We ran SevenNet-0 (machine-learned potential) on an In atom occupying a Sn lattice site (InSn) in IrSnZr (P6̄2c) (substituted fraction x = 1/12) and found that its substitution energy E_sub is 0.38 eV.
When a Ni atom occupying a Co lattice site (NiCo) in CoRuY₂ (P4/mmm) (substituted fraction x = 1/8) is calculated with r²SCAN (remark: doubtful: the cells may be in different spin or electronic states, so their differences needn't come from the stated change), the substitution energy E_sub is -2.29 eV.
We ran HSE on a Ga atom occupying a Zn lattice site (GaZn) (site 2 of 2) in Au₆CaZn₆ (C2/m) (substituted fraction x = 1/12) and found that its substitution energy E_sub is 0.13 eV.
When a Sn atom occupying an Al lattice site (SnAl) in AlPd₂ScSr (I4̄m2) (substituted fraction x = 1/5) is calculated with GGA-PBEsol, the substitution energy E_sub is -0.21 eV.
When a Sn atom occupying a P lattice site (SnP) in hexagonal Cu₃P (substituted fraction x = 1/6) is calculated with MACE-MPA-0 (machine-learned potential), the substitution energy E_sub is 0.83 eV.
When Ti substituting for Zr (site 3 of 4) in HfZr4CN4 (I4mm) (1 in 20) is calculated with MACE-MPA-0 (machine-learned potential), the substitution energy E_sub is 0.30 eV.
We ran r²SCAN on an In atom occupying a Zn lattice site (InZn) (site 1 of 2) in GeO₄Zn₂ (R3̄) (substituted fraction x = 1/12) (remark: doubtful) and found that its substitution energy E_sub is 1.39 eV.
We ran r2SCAN+D3(BJ) on In substituting for Hg in K2HgSnSe4 (I-42m) (1 in 4) and found that its substitution energy E_sub is -0.25 eV.
When an In atom occupying a Ru lattice site (InRu) in Ca₂O₇Ru₂ (I4₁/amd) (substituted fraction x = 1/8) is calculated with vdW-DF2 (remark: doubtful: it includes the strain energy of another functional's geometry), the substitution energy E_sub is 1.09 eV.
When a Rh atom occupying a Ru lattice site (RhRu) in Co₃MoRu₃W (P6̄m2) (substituted fraction x = 1/9) is calculated with SevenNet-l3i5 (machine-learned potential), the substitution energy E_sub is -0.16 eV.
We ran rev-vdW-DF2 on an As atom occupying a Bi lattice site (AsBi) in BiSb₃Y₄ (Pm3̄m) (substituted fraction x = 1/4) (remark: doubtful: it includes the strain energy of another functional's geometry) and found that its substitution energy E_sub is -1.16 eV.
We ran HSE on a Te atom occupying a Bi lattice site (TeBi) (site 2 of 2) in Bi₆LaY₅ (C2/m) (substituted fraction x = 1/18) and found that its substitution energy E_sub is -1.17 eV.